DFT results

Compound & Space group & Theory & Mean distance from Mn to its 13 nearest neighbours [Å] & Mean distance from Fe to its 13 nearest neighbours [Å] \\
\hline
Mn3FeCo4P4 & Pm & GGA-PBEsol & 2.592 & 2.583 \\